First-principles data

According to r2SCAN+U, Mn₃Br₅ in #6 has a density of 4.18 g/cm³ and an energy relative to competing phases of 97 meV/atom.